First-principles data

When the reaction Ga* + F* + H(Me2amd)(g) → Ga(Me2amd)* + HF(g) (Me2amd = N,N'-dimethylacetamidinate) at a top Ga atom (originally bonded to 5 F) on amorphous GaF3 (1.39 nm² cell) is calculated with HSE06-D3(BJ)//r2SCAN+rVV10 (remark: not checked against measurements; one site of one small amorphous model), the reaction energy of the ligand's uptake is -0.83 eV. We ran r²SCAN on PtAl2 [Fm-3m] (fluorite-type structure, under a constant hydrostatic pressure of 4 GPa, in tension along [111], other stresses relaxed, stress and strain counted from the hydrostatic state) and found that its true tensile stress (at 1% tensile strain) is 1.38 GPa, its true tensile stress (at 2.5% tensile strain) is 3.19 GPa, its true tensile stress (at 5% tensile strain) is 6.33 GPa, its true tensile stress (at 7.5% tensile strain) is 9.14 GPa, its true tensile stress (at 10% tensile strain) is 11.3 GPa and its true tensile stress (at 12.5% tensile strain) is 12.8 GPa. When Sb on Ga's site in zinc-blende GaSb [F-43m] (charge +2, atom: Sb with 4 Sb at 2.85 Å, part of the defect) is calculated with r2SCAN ΔSCF (remark: such values missed their lab check, which had only other elements; one k-point can split like atoms by about 0.3 eV), the initial-state part of the Sb 3d shift (relative to the perfect crystal) is 1.72 eV. We ran LC-ωPBE-D3(BJ)/SMD//B3LYP-D4 with no outer waters on the aqueous conversion of [Ta(C5H8NO4)(OH)4(H2O)] (octahedral, singlet, ligand bound by 1 carboxyl O, protonated at amine N) to [Ta(C5H7NO4)(OH)3] (octahedral, singlet, ligand bound by 1 amine N and 2 carboxyl O) (balanced by liquid water; ligand, in any protonation state: L-glutamate) (remark: not checked against measurements) and found that its standard Gibbs energy change at 25 °C is -35.2 kJ/mol. When cleavage on the (211) plane of FeAl [Pm-3m] (cut between atomic planes 1.16 Å apart, with Fe and Al outermost on both sides) is calculated with PBEsol on rescaled r2SCAN geometries (remark: not checked against measurements), the rigid work of separation (both faces together, unrelaxed) is 6.21 J/m² and the peak traction (in rigid separation, estimated at r2SCAN's peak opening) is 37.2 GPa. When the reaction MoCp2Cl2* → MoCpCl2* + (Cp)* on Mo(110) precovered with 9.1 NH per nm² (1.75 nm² cell) is calculated with harmonic transition-state theory on optB88-vdW//rev-vdW-DF2 (remark: the same calculation in rev-vdW-DF2 missed its lab check on clean surfaces' barriers; the layer rearranges into a higher form than its reference, and a lower one may exist; an adsorbed state may be short-lived; the layer has a lower arrangement that the search missed; only an estimate, as no saddle converged; may be too fast, as any rise to the separated fragments isn't counted), the log10 of the forward rate constant in s⁻¹ (200 °C) is 3.2, the log10 of the forward rate constant in s⁻¹ (300 °C) is 4.8 and the log10 of the forward rate constant in s⁻¹ (400 °C) is 5.9. When the Co-Sn pair (Co_{i}–Sn_{Si}) in diamond cubic silicon (charge +1, spin 1, about C2v symmetry, nucleus: Co with 9 Si at 2.40 to 2.77 Å and 1 Sn at 2.85 Å, part of the defect and with the most spin) is calculated with HSE06, the net spin on the atom (in its Voronoi cell) is 1.813 electrons, the net s spin on the atom (in its PAW sphere) is 0.010 electrons, the net p spin on the atom (in its PAW sphere) is 0.009 electrons and the net d spin on the atom (in its PAW sphere) is 1.801 electrons. We ran DD-r2SCAN on a Zr interstitial (Zr_{i}) in m-zirconia (net spin 0 μB at charge +2 and 1 μB at charge +1) and found that its mass-weighted displacement ΔQ between the charge states (+2/+1) is 1.90 amu^½ Å and its largest displacement of an atom between the charge states (+2/+1) is 0.12 Å. When polar orthorhombic ZrO2 (space group 29) with cation-site In at 6.25% and compensating O vacancies on 1.56% of the O sublattice ((111) film at -2% biaxial strain, one quasi-random Zr30In2O63 cell, uniform polarization reversal with oxygen crossing the cation planes, through Pbcm) is calculated with r²SCAN (remark: not checked against measurements), the switching barrier is 139.4 meV per formula unit, the energy of the reversed state relative to the start, with the dopants left in place is 8.1 meV per formula unit and the spontaneous polarization (half the charge switched along c) is 67.4 μC/cm². When a C atom (in C6O6W; bonded to O and W, and to N of the surface) of reacted W(CO)6 (turned into C6H2NO6W (with NH2 from the slab, on Hf)) on aminated monoclinic HfO2(001) slab with 3.8 NH2 and 3.8 OH per nm², both in bridge sites (coverage 0.95 per nm²) is calculated with PBEsol ΔSCF on r2SCAN+rVV10 geometries (remark: its lab check passed, but had no case like this; the surface is metastable, as it has a lower form; other products may be lower; less sure, as electrons probably drifted into a level that the hole pulls down), the core-level C 1s binding energy (from the vacuum level of the adsorbate-free surface, calibrated to one measured line) is 291.35 eV. We ran ωB97M-V//ωB97X-D3(BJ) on the pre-reactive complex for the protonolysis reaction AlF3 + PH3 → Al(PH2)F2 + HF in the gas phase (singlet) (remark: not checked against measurements) and found that its enthalpy at 298 K relative to the separated reactants is -79.0 kJ/mol. We ran r²SCAN on an In atom (bonded to 5 O; 3.82 Å from the defect) at an O vacancy holding one H (charge +1; as H on metal; the missing O was bonded to 3 In and 1 Ga; nearest metals Ga at 1.9 Å, In at 2.1 Å, In at 2.3 Å, In at 2.7 Å and In at 3.6 Å) in a-In-Ga-O (cation ratio In:Ga = 1:2) (remark: not checked against measurements; a learned potential made the glass; without the cell's charged background, about 0.2 eV higher per unit of positive charge; with the core hole its sign may differ) and found that its initial-state In 1s binding-energy shift (relative to its element's mean in the defect-free film) is 0.16 eV and its initial-state In 1s binding-energy shift (relative to the same atom without the defect) is 0.03 eV.